Computed values

Crystal  Space group  System  Functional  Result
hexagonal La2O3  P-3m1  N on O's site next to Si on La's site, charge 0, at a 4-fold site of O, C1 but nearly Cs symmetry  RPBE at r2SCAN's lattice  mean distance from Si to 3 O neighbours (for the defect's Si) 1.700 Å; bond length N-Si (at the defect) 1.719 Å
baddeleyite-type hafnium(IV) oxide  -  silicon atom occupying a hafnium lattice site paired with a niobium atom occupying a hafnium lattice site (SiHf–NbHf), C1 geometry, q = 0  r²SCAN  mean distance from Si to 3 O neighbours (for the defect's Si) 1.665 Å; net spin moment 1 μB